{"compound": "sphalerite (ZnS)", "system": "interstitial H atom (H_i), most stable geometry for each charge state", "method": "DFT-HSE06", "remark": "it may have changed its form; not checked against measurements", "strain-induced change in formation energy of the defect in charge state +1 with the Fermi level at the valence band maximum, most favourable orientation, (001) biaxial strain of -2% [meV]": 146}
{"compound": "cubic diamond (C)", "system": "defect pair of As on a lattice site and O on a lattice site (AsC–OC), most stable geometry for each charge state", "method": "DFT-HSE06", "remark": "the pair may not be bound; a charge isn't stable at this strain", "strain-induced change in formation energy of the defect in charge state +2 with the Fermi level at the valence band maximum, most favourable orientation, (001) biaxial strain of -2% [meV]": 1405, "strain-induced change in formation energy of the defect in charge state +2 with the Fermi level at the valence band maximum, most favourable orientation, (001) biaxial strain of +2% [meV]": -947}
{"compound": "L12 ScAl3", "system": "Mn substitutional on Al (MnAl)", "method": "DFT-PBEsol", "remark": "it may have changed its form; not checked against measurements", "strain-induced change in formation energy for the most favourable defect orientation, (001) biaxial strain of -2% [meV]": -69}
{"compound": "Si", "system": "defect pair of C on a lattice site and an interstitial C atom (C_Si–C_i), most stable geometry for each charge state", "method": "DFT-HSE06", "remark": "a charge isn't stable at this strain", "strain-induced change in formation energy of the defect in charge state -1 with the Fermi level at the valence band maximum, most favourable orientation, (001) biaxial strain of -2% [meV]": -663, "strain-induced change in formation energy of the defect in charge state -1 with the Fermi level at the valence band maximum, most favourable orientation, (001) biaxial strain of +2% [meV]": -345}
{"compound": "AlAs", "system": "aluminum–arsenic divacancy (VAl–VAs), most stable geometry for each charge state", "method": "DFT-HSE06", "remark": "it may have changed its form; not checked against measurements", "strain-induced change in formation energy of the defect in charge state -2 with the Fermi level at the valence band maximum, most favourable orientation, (001) biaxial strain of -2% [meV]": -549, "change in defect formation energy at -1% strain under uniaxial stress along [110] for charge state -2, most favorable orientation, Fermi level at the VBM [meV]": -228}
{"compound": "BN", "space_group": "F-43m", "system": "vacancy of N next to interstitial H, in its lowest form at each charge", "method": "DFT-HSE06", "remark": "it may have changed its form; not checked against measurements", "strain-induced change in formation energy of the defect in charge state +1 with the Fermi level at the valence band maximum, most favourable orientation, (001) biaxial strain of -2% [meV]": 54}
{"compound": "3C-SiC", "space_group": "#216", "system": "defect pair of a B substitutional on C and an interstitial H atom (B_C–H_i), most stable geometry for each charge state", "method": "DFT-HSE06", "remark": "a charge isn't stable at this strain; not checked against measurements", "strain-induced change in formation energy of the defect in charge state +1 with the Fermi level at the valence band maximum, most favourable orientation, (001) biaxial strain of -2% [meV]": 215, "strain-induced change in formation energy of the defect in charge state +1 with the Fermi level at the valence band maximum, most favourable orientation, (001) biaxial strain of +2% [meV]": -119, "change in defect formation energy at -1% strain under uniaxial stress along [110] for charge state +1, most favorable orientation, Fermi level at the VBM [meV]": 82, "change in defect formation energy at +1% strain under uniaxial stress along [110] for charge state +1, most favorable orientation, Fermi level at the VBM [meV]": -73}
{"compound": "GaP", "system": "Ga-site vacancy (VGa), most stable geometry for each charge state", "method": "DFT-HSE06", "remark": "it may have changed its form; not checked against measurements", "strain-induced change in formation energy of the defect in charge state -2 with the Fermi level at the valence band maximum, most favourable orientation, (001) biaxial strain of -2% [meV]": -398}
{"compound": "zinc-blende SiGe", "space_group": "F-43m", "system": "P on Ge's site next to a vacancy of Si, an ordered alloy, in its lowest form at each charge", "method": "DFT-HSE06", "remark": "a charge isn't stable at this strain; not checked against measurements", "strain-induced change in formation energy of the defect in charge state +1 with the Fermi level at the valence band maximum, most favourable orientation, (001) biaxial strain of -2% [meV]": -346}
{"compound": "diamond-cubic Ge", "space_group": "Fd-3m", "system": "interstitial F, in its lowest form at each charge", "method": "DFT-HSE06", "remark": "a charge isn't stable at this strain", "strain-induced change in formation energy of the defect in charge state +1 with the Fermi level at the valence band maximum, most favourable orientation, (001) biaxial strain of -2% [meV]": 314}